Simulation summary

## NbNiAl2 (space group P4/mmm)
PET-OMat-S (machine-learned potential) results
bulk modulus: 154 GPa